According to r2SCAN, RuRb4O5 [C2, No. 5] has a formation enthalpy of -1.44 eV per atom.